## the reaction SiH4* → SiH3* + H* on Mo(110) precovered with 6.2 Br per nm², 1.12 nm² cell
r²SCAN+rVV10//rev-vdW-DF2 results
remark: the same calculation in rev-vdW-DF2 missed its lab check on clean surfaces' barriers
TS energy vs. gas-phase reactant: -1.45 eV

## reaction Ru(EtCp)(dmpd)* → Ru(dmpd)* + (EtCp)* on Ru(0001) precovered with 0.6 dmpd per nm², 1.59 nm² cell, dmpd: 2,4-dimethylpentadienyl
rev-vdW-DF2 results
remark: this method missed its lab check on clean surfaces' barriers; any barrier to entering the layer is left out; DFT didn't follow the whole path; the saddle is mainly another motion than the bond's breaking
TS energy vs. gas-phase reactant: -0.04 eV